Calculated properties

- tetragonal Rh6NbHf (space group P4/mmm): HSE12s near-Fermi-level density of states (DOS, window half-width ≈ 0.4 eV) 0.454 states/eV per atom
- tetragonal BiZnCoLa2 (space group P4/mmm), gold-on-zinc substitution (AuZn), substituted fraction x = 1/6: MS-PBEl near-Fermi-level density of states (DOS, window half-width ≈ 0.4 eV) 0.418 states/eV per atom
- orthorhombic NbCu3S2Te2 (space group Cmm2), chlorine-on-tellurium substitution (ClTe), substituted fraction x = 1/8: GGA-PBEsol net spin magnetic moment per cell 0.984 μ_B, maximum atom-resolved spin moment 0.374 μ_B
- Sc6Zr2O (space group C2/m): HSE computed band-gap energy 0.00 eV
- rhombohedral Pt6Y2P (0001) surface (space group R-3m), slab thickness = 22.7 Å: r²SCAN near-Fermi-level density of states (DOS, window half-width ≈ 0.2 eV) 0.281 states/eV per atom
- orthorhombic tristrontium diarsenide (100) surface (space group Immm), slab thickness = 11.4 Å: HSE computed band-gap energy 0.00 eV
- Al2Cr, (001) thin film, approximately 12 Å thick: r²SCAN (remark: doubtful) WF 4.61 eV
- hexagonal Ga2Au3Ba (space group P6/mmm), platinum-on-gold substitution (PtAu), substituted fraction x = 1/18: r²SCAN near-Fermi-level density of states (DOS, window half-width ≈ 0.4 eV) 0.418 states/eV per atom
- CoCuAl2 (space group Fm-3m), (110) surface, 4.1 Å film: MVS WF 4.74 eV
- tetragonal Ti8CO4 (space group P-4m2), neutral titanium interstitial (Ti_i), supercell size: 26 atoms, reference: pure elements: HSE (remark: doubtful: it includes the strain energy of another functional's geometry) ΔE_f 5.43 eV
- hexagonal ZnCaGe (11-20) surface (space group P63/mmc), slab thickness = 8.5 Å: r²SCAN electron affinity χ 3.31 eV
- monoclinic In4Ba3Ge2 (space group C2/m), neutral indium interstitial (In_i), supercell of 27 atoms: r²SCAN near-Fermi-level density of states (DOS, window half-width ≈ 0.4 eV) 0.385 states/eV per atom
- rhombohedral CuAgBa2 (space group R3m): GGA-PBEsol bulk modulus 18 GPa
- rhombohedral ZnAu4Mg2Ba (space group R-3m): PET-OMAD-S (machine-learned potential) bulk modulus 63 GPa
- tetragonal Co2SrPAs (space group I4mm), rhodium-on-cobalt substitution (RhCo), substituted fraction x = 1/10: GGA-PBEsol substitutional energy -0.24 eV
- Be2Zn3Se5 (space group R3m), neutral Be-on-Zn antisite (site 2 of 3), 40-atom cell, from the pure elements: HSE ΔE_f -0.14 eV